First-principles data

* Ga at the Si site near the Si₃N₄-on-GaN polar-face interfaces, interface 1, GaN (0001) (Ga face)/amorphous Si₃N₄, d = 1.7 Å into the Si₃N₄, site bonded to 4 N atoms: HSE06 hybrid DFT (remark: one site in one model; one charge is only metastable; the glass itself may hold the carrier; involves a charge at which the stack's own anions bond to each other; this method missed its lab check; includes rebonding) offset ΔQ of the potential energy minima in the configuration coordinate diagram, +1/0 6.6 amu^½ Å
* ZnO (zinc(II) oxide), Tc at the Zn position, net magnetization 2 μB (q = +3), 1 μB (q = +2): r2SCAN meta-GGA (remark: the spin is unsure) generalized coordinate change ΔQ, charge states +3/+2 2.08 amu^½ Å, largest single-atom relaxation between charge states +3 and +2 0.10 angstrom
* bixbyite indium sesquioxide, Ga–vacancy defect pair (Ga_{In}–V_{In}), 6-fold O-coordinated In site (mean distance 2.19 Å) and 6-fold O-coordinated In site (mean distance 2.19 Å), total magnetic moment 0 μB for q = -1 and 1 μB for q = -2, metastable configuration for q = -1: DD-r2SCAN (remark: one charge is never the lowest (negative U)) generalized coordinate change ΔQ, charge states -1/-2 6.05 amu^½ Å, largest single-atom relaxation between charge states -1 and -2 0.93 angstrom
* monoclinic InGaZnO₄ (indium gallium zinc oxide) [No. 10], Al–O defect pair (Al_{Zn}–Oᵢ), cation-ordered structure, total magnetic moment 0 μB for q = +1 and 1 μB for q = 0, metastable configuration at q = +1: HSE06 hybrid DFT (remark: one charge is never the lowest (negative U)) generalized coordinate change ΔQ, charge states +1/0 4.71 amu^½ Å, largest single-atom relaxation between charge states +1 and 0 0.61 angstrom